[r2SCAN on r2SCAN+rVV10 geometries] hydroxylated m-HfO2(-111) slab with 2.3 singly coordinated and 2.3 bridge-bonded OH groups per nm² of surface, intact adsorbed Mo(NtBu)2(NMe2)2, coverage 0.57 per nm²: adsorbate-induced vacuum level shift relative to the adsorbate-free surface = -0.71 eV
[r2SCAN with semicore states] amorphous indium gallium zinc oxide with an atomic ratio of In:Ga:Zn = 1:2:1, O atom (bonded to 2 Ga and 1 Zn at 1.80 to 1.94 Å), defect-free, quenched sample 5 (remark: such values missed their lab check; a learned potential made the glass): ¹⁷O quadrupolar coupling constant C_Q = 4.96 MHz
[r2SCAN+rVV10] bare amorphous Al2O3, etch step CHF3(g) → CF2 (near the surface, with no covalent bond to it) + F (on 1 Al) + H (on 1 O) (CHF3 breaking its C-F bond), 1.11 nm² cell (remark: one patch of a glass that a learned potential made; charges from the smooth valence density): total Bader charge of the gas-derived atoms in the adsorbed product state = -0.15 e
[RPBE on rescaled r2SCAN geometries] trigonal Ni2Al3 in No. 164, migration of the N interstitial (remark: not checked against measurements; the lowest interstitial has a host atom off its site, which may take a high barrier to reach; in the undisturbed crystal it would dissolve less, bind to vacancies more strongly and perhaps move faster; one hop wasn't confirmed by a DFT saddle, so a barrier may be higher; reaching this path from the most stable site may cost more): migration barrier for 3D diffusion without ZPE correction = 1.91 eV, ZPE-corrected 3D migration barrier (ZPE from r2SCAN) = 1.89 eV